Compound & Case & Theory & Remark & Result \\
\hline
SiH$_{2}$Cl$_{2}$ on CO-covered, Si-terminated Mo$_{3}$Si(110) (CO coverage 3.0 nm⁻²) & 1.35 nm² of surface per periodic cell & rev-vdW-DF2 & an adsorbed state may be short-lived; it may split as it lands & shortest Si–Mo bond length between adsorbate and surface 2.60 Å; shortest adsorbate-surface Si-Si bond length 2.74 Å; shortest H–Mo bond length between adsorbate and surface 1.82 Å; chlorine–silicon bond length in the adsorbate 2.10 Å; silicon–hydrogen bond length in the adsorbate 1.69 Å \\
SiH3SiH2 adsorbed on Mo(110) precovered with 2.3 (Cp) per nm² & 1.75 nm² cell & rev-vdW-DF2 & an adsorbate has partly split; an adsorbed state may be short-lived & shortest Si–Mo bond length between adsorbate and surface 2.50 Å; shortest H–Mo bond length between adsorbate and surface 1.84 Å; max. Si-H bond length (adsorbate) 1.72 Å; Si–Si bond distance in the adsorbate 2.82 Å \\